DFT (r2SCAN) predicts that triclinic LiScHf₄Zr₁₅O₃₉ (P1, no. 1) has a formation energy from the elements of -3.7 eV/atom. DFT (r2SCAN) predicts that monoclinic Nb₆As₂S₇ (Cm, no. 8) has a formation energy from the elements of -1.1 eV/atom. DFT (r2SCAN) gives monoclinic AgAl₂O₄ (P2₁/m, no. 11) a formation energy from the elements of -2.4 eV/atom. DFT (r2SCAN) gives M'-GdTaO₄ a formation energy from the elements of -3.5 eV/atom. DFT (r2SCAN) gives LiLuF4 (I41/a) a formation energy from the elements of -4.0 eV/atom. r2SCAN+rVV10 predicts that hexagonal Ca₃C₁₈F₂ (P-62m, no. 189) has a formation energy from the elements of -0.5 eV/atom. r2SCAN+rVV10 predicts that hexagonal LaZn₃P₃ (P6₃/mmc, no. 194) has a formation energy from the elements of -0.7 eV/atom. DFT (r2SCAN) gives monoclinic Ca₇La₄Ge₆ (C2/m, no. 12) a formation energy from the elements of -0.7 eV/atom. r2SCAN+rVV10 gives CoTe3 (P-31m) a formation energy from the elements of -0.1 eV/atom. DFT (r2SCAN) gives monoclinic IrB₂ (C2/m, no. 12) a formation energy from the elements of -0.1 eV/atom. DFT (r2SCAN) gives orthorhombic Mn₂GaO₆ (Pbcn, no. 60) a formation energy from the elements of -1.8 eV/atom. r2SCAN+U predicts that orthorhombic LiMoO₂ (Cmc2₁, no. 36) has a formation energy from the elements of -2.0 eV/atom. DFT (r2SCAN) gives LiNbO2 (P63/mmc) a formation energy from the elements of -2.6 eV/atom. DFT (r2SCAN) gives TbNi3B2 (P6/mmm) a formation energy from the elements of -0.5 eV/atom. r2SCAN+rVV10 gives orthorhombic Tl₂In₂SeS₃ (Fmm2, no. 42) a formation energy from the elements of -0.7 eV/atom. DFT (r2SCAN) predicts that tetragonal Ti₆ReOs₄Bi (P4/nmm, no. 129) has a formation energy from the elements of -0.6 eV/atom.